DFT results

DFT-r2SCAN predicts that an extra Ar atom in amorphous TiSi (mean over cells) (remark: not checked against measurements; a site's energy may be too low, if the glass itself settled; a most stable site has a host atom moved to another place, and a lower one may have been missed; the chain of hops may not join up in DFT; a learned potential made the glass) has a zero-point correction to the activation energy of diffusion of 0.00 eV.